Computed values

U3O8(OH)2 (P-1, triclinic); r²SCAN; mean voltage with Li down to 0.05 V 0.88 V; capacity for Li down to 0.05 V 673 mAh/g; change of volume with Li down to 0.05 V 52 %
CsGeF3 (R3m); GGA-PBE; net magnetic moment 0.00 μB per atom